Simulation summary

With r2SCAN+rVV10, we obtain for the reaction O-Ta(NMe2)4* + H2 → O-TaH(NMe2)3* + HNMe2 (co-reactant's ligand exchange; following O-H* + Ta(NMe2)5 → O-Ta(NMe2)4* + HNMe2; the grafted Ta is bonded to one O of the surface) on α-cristobalite SiO2(101) with 4.9 single silanols per nm² (1.63 nm² cell) a product bond length r(Ta–H) for the newly formed bond of 1.82 angstrom.